Calculations on the reaction SiHCl3(g) → SiHCl2* + Cl* (dissociative adsorption; the two halves go to the two atoms of one dimer) at whichever two nearby dimer atoms give the lowest path (bare Si and bare Si) on 2×1 reconstruction of the clean Si(001) surface (2.36 nm² cell) with rev-vdW-DF2//r²SCAN+rVV10 (remark: r2SCAN+rVV10 missed its lab check on barriers; a barrierless path may exist) yield a ΔE‡ (from the adsorbed state) of 0.16 eV, an E_TS relative to separated reactants of -0.23 eV, an energy barrier of the reverse step of 2.06 eV and a ΔE‡_overall, largest rise from any state to a subsequent one of 0.16 eV.
With RPBE//r²SCAN+rVV10, we obtain for the reaction O-H* + SiMeCl3 → O-SiMeCl2* + HCl (first ligand exchange) on α-cristobalite SiO2(101) with 4.9 single silanols per nm² (1.63 nm² cell) (remark: r2SCAN+rVV10 missed its lab check on barriers) an intrinsic activation energy (adsorbed state to transition state) of 1.13 eV, a TS energy relative to isolated reactants of 1.29 eV, an E(TS) − E(adsorbed products) of 1.44 eV and an overall E_a (max. rise from any state to a later state, incl. desorption) of 1.31 eV.